First-principles data

r²SCAN+rVV10 gives a surface Zr atom (bonded to 6 O, and to Si of the adsorbate; 0.9 Å below the adsorbate-free surface's top heavy atom) beside reacted Si2H6 (split into SiH3 (on O) and SiH3 (on Zr)) on clean m-ZrO2(-111) (θ = 0.75 nm⁻²) (remark: other products may be lower) a smallest bond length d(Zr–O) of 2.12 Å, a d_max(Zr–O) of 2.30 Å and a Zr–Si bond length to the adsorbate of 2.85 Å.